DFT results

We ran r2SCAN meta-GGA on orthorhombic ScMg2In in Amm2 and found that its mean Bader charge (Sc) is 1.21 e, its mean Bader charge (Mg) is 0.66 e and its mean Bader charge (In) is -2.52 e.

We ran r2SCAN+U+rVV10 on tetragonal Rb2MoOBr5 in I4mm and found that its mean Bader charge (Rb) is 0.87 e, its mean Bader charge (Mo) is 2.08 e, its mean Bader charge (O) is -0.80 e and its mean Bader charge (Br) is -0.60 e.

We ran r2SCAN meta-GGA on trigonal Ba3InSn2O9 in P-3m1 and found that its mean Bader charge (Ba) is 1.59 e, its mean Bader charge (In) is 2.01 e, its mean Bader charge (Sn) is 2.58 e and its mean Bader charge (O) is -1.33 e.

We ran r2SCAN meta-GGA on Hf2ZrNiIr2Al3 in Amm2 and found that its mean Bader charge (Hf) is 1.68 e, its mean Bader charge (Zr) is 1.64 e, its mean Bader charge (Ni) is -3.08 e, its mean Bader charge (Ir) is -3.06 e and its mean Bader charge (Al) is 1.40 e.